Simulation summary

r²SCAN predicts that the hafnium telluride HfTe4 in No. 124 has an a-axis length of 6.638 Å, a cell length c of 7.337 Å, a ρ of 7.077 g/cc, a mean NN distance of 2.920 Å and a minimum nearest-neighbour distance of 2.903 Å.
HSE gives the (1 0 0) surface plane of hafnium zirconium titanium arsenide HfZrTi2As2 in No. 107 (3.7 Å film) a calculated VBM–CBM gap of 0.00 eV.
HSE12s predicts that neutral V(Ti) (site 4 of 4) in intermetallic Ti4Ru2NiAl9 in No. 99 (32-atom cell) has a DOS within ~0.4 eV of E_F of 0.467 states/eV per atom.
HSE gives N substituting for C in MgTi2C in R3m (1 in 7) a substitutional energy of -1.90 eV.